Calculated properties

With revTPSS, we obtain for PbSiGe6 (I-4) (remark: doubtful: it includes the strain energy of another functional's geometry) an energy of mixing from SiGe3 and PbGe3 in the I-42d structure of 24.76 meV/atom.